PBE+SOC predicts that trigonal Nb$_4$S$_5$Se$_3$ (space group P3m1) (remark: doubtful: the average over energy may be far from the value at the Fermi level itself, and can even change the other way) has a density of states within about 0.4 eV of the Fermi energy of 0.696 states/eV per atom.
r²SCAN gives orthorhombic SnSi$_3$ (010) (space group Fmm2) (14.5 Å thick hydrogen-passivated film) a VBM depth below vacuum of 4.5 eV.
GGA-PBEsol predicts that rhombohedral Sn$_2$PbSi (11$\bar{2}$0) (space group R3m) (slab thickness = 6.7 Å) has an average nearest-neighbour interatomic distance of 2.719 angstrom, a slab thickness between the outermost nuclei of 5.465 angstrom and a shortest interatomic distance of 2.602 angstrom.
GGA-PBEsol predicts that trigonal PbAs$_2$O$_6$ (11$\bar{2}$0) (space group P$\bar{3}$1m) (slab thickness = 5.0 Å) (remark: doubtful: it includes the strain energy of another functional's geometry) has a surface energy σ of 0.5 J/m².
HSE gives a Mg$_{Al}$ center (site 1 of 2) in trigonal AlBN$_2$ (space group P3m1) (-2% biaxial strain in the (0001) plane (indexed on the ordered cell), 1 in 8) a computed widest DOS gap near the Fermi level E$_F$ of 4.152 eV, a computed occupied-unoccupied gap of 0.000 eV, a total magnetic moment per cell of 0.998 Bohr magnetons and a largest local spin magnetic moment μ$_{spin}$ of 0.239 Bohr magnetons.
PBE+D3(BJ) gives trigonal W$_3$MoSSe$_7$ (space group P3m1) a lattice parameter a of 3.263 angstrom and a cell parameter along the c axis of 25.40 angstrom.
DFT-LDA predicts that triclinic In$_{10}$Al$_2$AsPSb$_{10}$ (space group P1) has a mean As–neighbor distance (4 nearest neighbors) of 2.663 angstrom.
DFT-LDA predicts that a neutral Va$_{I}$ center (site 3 of 6) in trigonal AuCu$_2$I$_3$ (space group P3m1) (36-atom host supercell) (remark: doubtful) has a total magnetic moment per cell of 0.004 Bohr magnetons and a largest local spin magnetic moment μ$_{spin}$ of 0.000 Bohr magnetons.